freestanding ZrO₂ membrane with (001) faces and 6 cation layers, derived from the antipolar orthorhombic Pbca polymorph, (a, b, c) = (10.1, 5.3, 5.1) Å for indexing, 2:1 F-for-O exchange on both faces, 2 O replaced per face per 53 Å² cell by r2SCAN+rVV10 (remark: not checked against measurements) => tensile (+) or compressive (−) surface stress along the cell's 5.26 Å axis -0.21 N/m, tension-positive surface stress at right angles to the cell's 5.26 Å side 0.73 N/m, magnitude of the surface stress f_xy (x along the 5.26 Å cell edge) 0.02 N/m
ferroelectric LiTaO₃, Tiᵢ defect by DFT-HSE06 (remark: a lower state may be missing; the guest may have taken a host atom's site; less sure for a partly filled d or f shell; a charge may not be stable; the host's gap is unsure; this method missed its lab check) => (+2/+1) thermodynamic transition level below the conduction band edge 0.49 eV
tantalum incorporated on nickel sites at the Σ9 symmetric tilt GB (plane (221), rotation axis [1-10]) in CsCl-type NiAl, solute concentration per unit boundary area: 1.35 nm⁻² by DFT-PBEsol (remark: not checked against measurements; a lower structure may exist) => minimum E_seg with respect to an equivalent bulk NiAl site (negative if bound) -1.29 eV
Fe_4 on bare Si(100)-p(2×2) featuring buckled surface dimers, no passivation, lowest total energy among the structures sampled, no cluster-surface reaction by r2SCAN+rVV10 (remark: this method missed its lab check; an atom lies within the surface; the lowest form lies wholly beneath the top layer; rests on an intact structure that is metastable against reacting with the surface; its magnetic state differs between methods; the flat form isn't level) => ΔE per atom relative to bulk metal 0.86 eV, cohesive energy per atom of the adsorbed cluster, including its bonding to the surface, vs. free atoms (positive = bound) 4.02 eV
O₂ on clean amorphous Al₂O₃, associative (non-dissociative) adsorption at 0.90 nm⁻² by rev-vdW-DF2//r2SCAN+rVV10 (remark: not checked against measurements; one small patch, and a learned potential made the glass) => adsorption energy, negative when adsorption is favourable -0.22 eV
amorphous mixed oxide of indium, gallium and zinc in the atomic proportions 1:3:6, Ga atom (neighbours O at 1.80, 1.80 and 1.81 Å; H at 1.67 Å; nearest metal Ga at 3.05 Å; 1.67 Å from the defect) at an O vacancy holding two H (charge 0; as two H on metals; the missing O was bonded to 2 Ga and 1 Zn; nearest metals Ga at 1.8 Å, Ga at 1.9 Å, Zn at 2.5 Å, Ga at 2.6 Å and Zn at 3.2 Å) by HSE06 ΔSCF on r2SCAN geometries (remark: not checked against measurements; a learned potential made the glass) => Ga 2p core-level binding energy shift relative to the Ga average in the defect-free film 0.14 eV
α-quartz SiO2 in P3221, P on Si's site next to interstitial O, net spin 1 μB at charge 0 and 0 μB at charge -1, in a metastable form at charge 0 by DD-r2SCAN => mass-weighted lattice relaxation ΔQ between the 0 and -1 charge states 4.66 amu^½ Å, largest shift in atomic position between the relaxed 0 and -1 charge states 0.58 Å
Mo₂C in #60, diffusion of interstitial S, host C pushed off its site and replaced by S in the relaxed initial state by DFT-r2SCAN (remark: not checked against measurements; the lowest interstitial has a host atom off its site, which may take a high barrier to reach; in the undisturbed crystal it would dissolve less, bind to vacancies more strongly and perhaps move faster; reaching this path from the most stable site may cost more) => E_m (3D diffusion, without ZPE) 2.54 eV, E_m (3D diffusion, with ZPE) 2.53 eV
(110)-oriented InAs with a clean surface, etch step (*As)2(*AsF)InF → the surface without it + InF(g) (InF leaving; once the site has reacted with 1 F2), simulation cell with a 1.57 nm² cross-section parallel to the surface by r2SCAN+rVV10 (remark: it's only for a move to another site; its electronic state is in doubt; the saddle may be that of another motion) => change in zero-point energy from initial state to transition state -0.02 eV
Al₂O₃-covered GaN(0001), O atom (bonded to 3 Al at 1.81 to 1.95 Å; 2.6 Å from the defect's centre; 3.1 Å into the amorphous Al2O3 from the interface at the Ga face (0001) of GaN) at an O vacancy (charge 0; 1.1 Å into the amorphous Al2O3 from the interface at the Ga face (0001) of GaN) in a stack by DFT-HSE06 (remark: one small model of the interface; the glass has partly ordered) => oxygen partial atomic charge (IAO scheme, ground state) -0.88 e
amorphous mixed oxide of indium, gallium and zinc in the atomic proportions 3:1:1, O atom (bonded to 3 In and 1 Zn; 3.69 Å from the defect) at an O vacancy with one H 3.6 Å away (charge -1; as H on metal; the missing O was bonded to 2 In and 1 Zn; the metals nearest to the vacant site are In at 1.6 Å, In at 2.1 Å, In at 2.2 Å, Zn at 2.6 Å and Zn at 3.1 Å) by LAK on r2SCAN geometries (remark: such values missed their lab check; a learned potential made the glass; it may ionize in a larger cell; metals trap two of the electrons, and in HSE06 such forms are almost never as stable as charge +1) => oxygen-17 quadrupolar coupling C_Q 2.80 MHz
NO adsorbed on Rh(100) by RPBE//rev-vdW-DF2 (remark: the same calculation in rev-vdW-DF2 missed its lab check on binding energies) => Gibbs adsorption energy within the harmonic approximation at 200 °C and 10 Pa -0.94 eV, Gibbs adsorption energy within the harmonic approximation at 300 °C and 10 Pa -0.70 eV, Gibbs adsorption energy within the harmonic approximation at 400 °C and 10 Pa -0.46 eV
clean rutile GeO₂(110), ordered monolayer of the amine C10H6F17N (R-NH2 → RNH2*, R = 1H,1H,2H,2H-perfluorodecyl), molecular coverage 2.24 nm⁻², 2 per periodic cell by optB88-vdW on rev-vdW-DF2 geometries (remark: not checked against measurements; sensitive to the slab's thickness) => average reaction energy per adsorbate (uncoated surface and gas as reference, negative = favourable) -3.01 eV
Nb in Im-3m, free-standing 0.7 nm thick (110) film, 3 atomic layers, with 6.4 O atoms/nm² adsorbed in an ordered layer on the top face, 300 K, current along [1-1-1] by PBEsol on rescaled r2SCAN geometries (remark: not checked against measurements) => ballistic-limit G/W (chemical potential shift Δμ = -0.2 eV) 8.24 G₀/nm, ballistic-limit G/W (chemical potential shift Δμ = -0.1 eV) 8.78 G₀/nm, ballistic-limit G/W (chemical potential shift Δμ = +0.1 eV) 8.48 G₀/nm, ballistic-limit G/W (chemical potential shift Δμ = +0.2 eV) 8.24 G₀/nm
splitting of SiCl₂OCH₃* into CH₃O* and SiCl₂* on the silicon-terminated (021) face of ZrSi₂ (c the shortest axis, b the longest) by RPBE//rev-vdW-DF2 => reaction barrier measured from the adsorbed reactant 1.29 eV
amorphous In-Zn mixed oxide with a molar In-to-Zn ratio of 2:1, O atom (bonded to 3 In and 1 Zn; 3.48 Å from the defect) at interstitial H (charge -1; as a hydroxyl; nearest metals In at 2.5 Å, Zn at 2.5 Å, In at 2.6 Å, In at 2.7 Å and In at 3.0 Å) by HSE06 on r2SCAN geometries (remark: such values missed their lab check; a learned potential made the glass; it may ionize in a larger cell; metals trap two of the electrons, and in HSE06 such forms are almost never as stable as charge +1; the sign means little, as η is near 1) => oxygen-17 quadrupolar coupling C_Q -2.98 MHz